First-principles data

Task: estimate the LDA result for Na3Sr3Sb2Bi in P-62m.
Answer: electron effective mass 0.11 m0

Q: What does HSE06 give for wurtzite cadmium(II) selenide in P6_3mc?
A: The theoretical direct band gap is 1.530 eV and the mh* (harmonic average over directions) is 0.279 m0.
As measured, it has a band gap of 1.7 eV (hexagonal) and a hole mass of 0.6 m_e.

Task: estimate the r2SCAN+rVV10 result for Al3GaBP5 in Cm (-1% uniaxial strain along [001]).
Answer: theoretical direct band gap 1.283 eV

Q: What does PET-OMAD-S (machine-learned potential) give for La3RuPb in Pm-3m (remark: without LO-TO splitting)?
A: The highest Γ-point phonon frequency is 100 cm-1.

Q: What does EAM (force field) give for Ti2Co3Ag2 in R3m?
A: The volume is 14.8 Å3/atom.

Task: estimate the r2SCAN+D3(BJ)-ATM result for C16H4Cl4N4 in P-1 (remark: doubtful).
Answer: electron effective mass 4.59 m0

Q: What does HSE06 give for a 2D sheet of SnMoS4?
A: The electron affinity (EA) is 5.84 eV.

Task: estimate the PET-MAD-S 1.6 (machine-learned potential) result for Fr2PtF6 in Fm-3m.
Answer: arithmetic mean of the Voigt and Reuss shear moduli 15.35 GPa, polycrystalline Young's modulus (Hill) 38.92 GPa, elastic tensor component C11 44.15 GPa, elastic tensor component C12 19.84 GPa, elastic tensor component C44 17.94 GPa and νH 0.268